We ran MS-PBEl on a (112̄0)-oriented AuBaSn surface (space group P6₃/mmc, no. 194) (film thickness 9.4 Å) (remark: doubtful: it includes the strain energy of another functional's geometry) and found that its surface formation energy is 0.63 J/m2.
When a (001)-oriented ScSiY surface (space group I4/mmm, no. 139) (film thickness 7.6 Å) is calculated with r2SCAN meta-GGA, the surface formation energy is 0.98 J/m2.
When a (110)-oriented AgSeY₂ surface (space group Cmcm, no. 63) (film thickness 11.7 Å) is calculated with r2SCAN+SOC (remark: doubtful: it includes the strain energy of another functional's geometry), the surface formation energy is 1.18 J/m2.
We ran PET-MAD-S 1.6 (machine-learned potential) on a (101)-oriented HfPd₄Zn₅ surface (space group P4/mmm, no. 123) (film thickness 9.1 Å) and found that its surface formation energy is 1.64 J/m2.
When a (010)-oriented Al₅Rh₆Ti surface (space group Cmmm, no. 65) (film thickness 6.3 Å) is calculated with HSE06 hybrid DFT (remark: doubtful: it includes the strain energy of another functional's geometry), the surface formation energy is 2.01 J/m2.
When the (110) surface of HfTiMoPd (space group P4mm) (9.1 Å film) is calculated with LDA (VWN) (remark: doubtful: it includes the strain energy of another functional's geometry), the surface formation energy is 2.33 J/m2.
When the (001) surface of TiSnS4 (space group P21/c) (6.1 Å film) is calculated with r2SCAN+SOC, the surface formation energy is -0.13 J/m2.
We ran r2SCAN+D4 on the (100) surface of Ag2InBS4 (space group I-4) (11.1 Å film) and found that its surface formation energy is 0.83 J/m2.
We ran r2SCAN meta-GGA on a (112̄0)-oriented CHf₂ surface (space group R3̄m, no. 166) (film thickness 8.2 Å) and found that its surface formation energy is 2.92 J/m2.
When a (112̄0)-oriented AsAu₂PSr₂ surface (space group P6̄m2, no. 187) (film thickness 6.6 Å) is calculated with DFT (PBEsol), the surface formation energy is 0.92 J/m2.
When a (112̄0)-oriented BInSb₂ surface (space group P3m1, no. 156) (film thickness 8.1 Å) is calculated with DFT (PBEsol), the surface formation energy is 0.20 J/m2.
We ran HSE06 hybrid DFT on a (101)-oriented L10 IrNb surface (film thickness 4.6 Å) (remark: doubtful: it includes the strain energy of another functional's geometry) and found that its surface formation energy is 2.34 J/m2.
When a (112̄0)-oriented Sn₃SrTi surface (space group P6₃/mmc, no. 194) (film thickness 6.9 Å) is calculated with r2SCAN+SOC (remark: doubtful: it includes the strain energy of another functional's geometry), the surface formation energy is 0.97 J/m2.
We ran SCAN+rVV10 on a (101̄0)-oriented Al₂Ir₃Mn surface (space group P3̄m1, no. 164) (film thickness 14.7 Å) (remark: doubtful: it includes the strain energy of another functional's geometry) and found that its surface formation energy is 3.10 J/m2.
When a (112̄0)-oriented Br₃InSn surface (space group R3c, no. 161) (film thickness 8.0 Å) is calculated with HSE06 hybrid DFT (remark: doubtful: it includes the strain energy of another functional's geometry), the surface formation energy is 0.04 J/m2.
We ran DFT (PBEsol) on the (100) surface of Hf2Co2Au (space group P4/mbm) (10.4 Å film) and found that its surface formation energy is 2.24 J/m2.
When a (100)-oriented AuBaGa₂Mg surface (space group Imm2, no. 44) (film thickness 11.1 Å) is calculated with MS-PBEl (remark: doubtful: it includes the strain energy of another functional's geometry), the surface formation energy is 0.82 J/m2.
When a (110)-oriented CaMgYZn surface (space group P4mm, no. 99) (film thickness 5.0 Å) is calculated with PET-OMAD-S (machine-learned potential), the surface formation energy is 0.75 J/m2.
When a (112̄0)-oriented In₂IrMg₄Pd surface (space group P6̄m2, no. 187) (film thickness 4.6 Å) is calculated with r2SCAN meta-GGA, the surface formation energy is 0.90 J/m2.
When a (001)-oriented AlGa₂ surface (space group P4/mmm, no. 123) (film thickness 12.2 Å) is calculated with GAM, the surface formation energy is 0.16 J/m2.
When a (111)-oriented BRh₆Sc₂ surface (space group Fm3̄m, no. 225) (film thickness 18.3 Å) is calculated with MACE-MPA-0 (machine-learned potential), the surface formation energy is 2.00 J/m2.
When the (110) surface of MgAuAg3 (space group Cmcm) (7.9 Å film) is calculated with PBEsol+D3(BJ) (remark: doubtful: it includes the strain energy of another functional's geometry), the surface formation energy is 1.88 J/m2.
When a (010)-oriented Al₅CoCu₂Rh₂ surface (space group Amm2, no. 38) (film thickness 8.3 Å) is calculated with r2SCAN meta-GGA (remark: doubtful), the surface formation energy is 1.61 J/m2.
When a (010)-oriented Mg₅Sn₂ surface (space group Ibam, no. 72) (film thickness 14.1 Å) is calculated with PET-OMat-S (machine-learned potential), the surface formation energy is 0.57 J/m2.